Calculated properties

Formula; Case; Functional; Remark; Result
low quartz (silicon(IV) oxide); Be on the Si site, total magnetic moment 0 μB for q = 0 and 1 μB for q = -1; DD-r2SCAN; "the spin is unsure; a lower electronic state was found; such values missed their lab check"; "photon energy of vertical emission on electron capture at charge 0, if radiative 1.42 eV; Franck-Condon photoionization energy for electron release from charge -1 10.50 eV; E_em for hole capture at q = -1 (vertical, if radiative) 0.08 eV; Franck-Condon photoionization energy for hole release from charge 0 9.16 eV"
a-HfO2 (6.7 OH/nm²); "reaction [CH3S]* + Hf(NMe2)4 → NMe2* + [CH3S]Hf(NMe2)3 (Hf(NMe2)4 = tetrakis(dimethylamido)hafnium) at a full inhibitor layer of methanethiol (bound by MeSH + OH* → CH3S* + H2O; 3.3 per nm²), 1.19 nm² surface unit cell"; rev-vdW-DF2//r2SCAN+rVV10; "not checked against measurements; one patch of a glass that a learned potential made; the separated products may be too high"; overall reaction energy, separated reactants to separated products -0.07 eV